First-principles data

When a Si dangling bond (backed by two N and one O) with an added OH near the Si2N2O/Si(001) interface (distance from interface 2 into the amorphous Si2N2O: 3.4 Å) is calculated with HISS (remark: one site in one model; the site was built around H, so may be tight; a lower structure may be missing; the passivant also bonds to other atoms; not checked against measurements), the E_bind (>0 = bound) relative to free OH•, charge 0 before and after is 4.86 eV, the binding energy (positive if bound) relative to a free OH radical, Fermi level at the VBM of Si is 2.87 eV, the energy released on binding a free OH radical, Fermi level at the middle of the Si band gap is 3.57 eV and the E_bind (gas-phase OH radical reference, >0 = bound), EF = E_CBM of Si is 4.27 eV.